DFT results

[r2SCAN+U+rVV10] KMgCrBr6 in P-31c: energy above hull (E_hull) = 32 meV atom⁻¹, density = 3.60 g/cc
[r²SCAN] BaMg2Zn in Cmcm: shear modulus G = 16.2 GPa, modulus of elasticity = 40.3 GPa, Poisson's ratio = 0.25, density = 3.52 g/cc, bulk modulus of elasticity = 25.8 GPa, universal elastic anisotropy index = 1.4
[r²SCAN] Y4Rh7Sb6 in Im-3m: plasma frequency = 2.54 eV, root mean square (RMS) electron velocity on the Fermi surface = 3.26 ×10⁵ m/s, electrical resistivity times electron MFP = 25.3 ×10⁻¹⁶ Ω m²
[r2SCAN+rVV10] K3CeBi2Se6 in C2/m: magnetic moment per atom = 0.08 μ_B/atom
[r²SCAN] Cs2AgF4 in Cmce: electron effective mass along [001] = 1.7 m₀, electron effective mass along the b axis = 1.7 m₀
[r²SCAN] Bi2O3 in Fdd2: closest Bi–O contact distance = 2.19 Å
[r²SCAN] Mg2TiFeRh4 in P4/mmm: Ti 3d PDOS at EF (states/eV/Ti atom) = 0.33, Fe 3d PDOS at EF (states/eV/Fe atom) = 0.18, Rh 4d PDOS at EF (states/eV/Rh atom) = 0.12
[r²SCAN] CrPtZn2 in Fm-3m: N(EF) including spin-orbit coupling = 0.22 per eV per atom, SOC-corrected cohesive energy = 3.27 eV/atom
[r²SCAN] La3CuO6 in P2/m: shear modulus G = 53.3 GPa, modulus of elasticity = 141 GPa, Poisson's ratio = 0.32, density = 6.44 g/cc, bulk modulus of elasticity = 126 GPa, universal elastic anisotropy index = 1.1
[r2SCAN+U+rVV10] V3O7 in Pmmn: ratio of bulk modulus to shear modulus = 1.63, longitudinal sound velocity = 6.06 km s⁻¹, vt = 3.52 km s⁻¹, average elastic wave velocity vm = 3.91 km s⁻¹, Debye characteristic temperature = 507 K, κL,min = 1.4 W/mK
[r²SCAN] Zr3Ni2RhZn3 in P-62m: formation energy = -0.51 eV/atom
[r²SCAN] Mg2TiRh3 in P4/mmm: interband ε2 at 3 eV = 17, interband ε2 at 5 eV = 8.0
[r²SCAN] Hf5GaSb3 in P63/mcm (remark: metallic, and in good metals electrons carry most of the heat): ratio of bulk modulus to shear modulus = 1.74, longitudinal sound velocity = 4.34 km s⁻¹, vt = 2.48 km s⁻¹, average elastic wave velocity vm = 2.75 km s⁻¹, Debye characteristic temperature = 300 K, κL,min = 0.69 W/mK
[r²SCAN] PdCu3Ga8 in Pm-3m: L* value = 84, CIELAB a* = 2, b* (CIELAB color) = -10, C* = 10
[r²SCAN] TaCu4Zn5 in P4/mmm: N(EF) including spin-orbit coupling = 0.26 per eV per atom, SOC-corrected cohesive energy = 3.14 eV/atom
[r²SCAN] BaTaSbO6 in P-31c: mean net atomic charge of Ba from Bader analysis = 1.72 e, mean net atomic charge of Ta from Bader analysis = 3.01 e, mean net atomic charge of Sb from Bader analysis = 3.06 e, mean net atomic charge of O from Bader analysis = -1.30 e
[r²SCAN] CoNi8Cu2 in C2/m: shear modulus G = 92.9 GPa, modulus of elasticity = 242 GPa, Poisson's ratio = 0.31, density = 9.26 g/cc, bulk modulus of elasticity = 207 GPa, universal elastic anisotropy index = 1.1
[r²SCAN] AlPSeS3 in P1: band gap pressure coefficient = -116 meV/GPa, calculated volumetric deformation potential of the energy gap = 2.84 eV, calculated hydrostatic deformation potential of the lowest direct gap (dE/d ln V) = 0.52 eV, bulk modulus of elasticity = 24.4 GPa
[r2SCAN+rVV10] C7H7ClCuNO2 in P21/c: band gap pressure coefficient = 30.9 meV/GPa, calculated volumetric deformation potential of the energy gap = -0.52 eV, calculated hydrostatic deformation potential of the lowest direct gap (dE/d ln V) = -1.07 eV, bulk modulus of elasticity = 16.7 GPa
[r²SCAN] FeAu2 in C2/m: mean Fe Bader volume = 11.0 Å^3, mean Au Bader volume = 18.4 Å^3
[r2SCAN+rVV10] Rb2La2NpS6 in C2/m: electron effective mass along the b axis = 3.1 m₀, me* along a = 3.9 m₀
[r²SCAN] MgMn6GaGe5 in Cm: largest spin magnetic moment in an atom-centered sphere = 3.31 Bohr magnetons
[r²SCAN] Sc3WB7 in Cmcm: mean imaginary dielectric constant ε₂ due to interband transitions at wavelengths of 800 to 2500 nm = 29
[r2SCAN+U] Ni2SbO3 in P-1: ratio of bulk modulus to shear modulus = 2.11, longitudinal sound velocity = 5.12 km s⁻¹, vt = 2.76 km s⁻¹, average elastic wave velocity vm = 3.08 km s⁻¹, Debye characteristic temperature = 383 K, κL,min = 1.0 W/mK
[r2SCAN+U] BiU3O4 in P4/mmm: mean Bi Bader volume = 38.8 Å^3, mean U Bader volume = 19.3 Å^3, mean O Bader volume = 12.5 Å^3
[r²SCAN] Zr4CoRu3 in P4/mmm: magnetic polarization J = 0.11 T, spin polarization of the density of states at the Fermi level = 43 %
[r²SCAN] ZrCo4Ag in F-43m: atomic volume = 13.4 Å3/atom
[r²SCAN] Ta2CrCo3 in R-3m: mean net atomic charge of Ta from Bader analysis = 0.86 e, mean net atomic charge of Cr from Bader analysis = 0.20 e, mean net atomic charge of Co from Bader analysis = -0.64 e
[r²SCAN] Ca5Pt4Au in P4/mmm: L* value = 87, CIELAB a* = 0.00, b* (CIELAB color) = 10, C* = 10
[r2SCAN+rVV10] C16H14Cl2CuN4S2 in P21/c: shear modulus G = 4.9 GPa, modulus of elasticity = 13.2 GPa, Poisson's ratio = 0.36, density = 1.77 g/cc, bulk modulus of elasticity = 15.0 GPa, universal elastic anisotropy index = 1.6
[r²SCAN] MgPt4 in I4/m: 400–700 nm absorption cross section per volume of a sphere in water in the small-particle limit = 11 μm²/μm³, 700–1350 nm absorption cross section per volume of a sphere in water in the small-particle limit = 3.3 μm²/μm³
[r2SCAN+rVV10] GaZr4Se8 in R-3m: atomic volume = 25.6 Å3/atom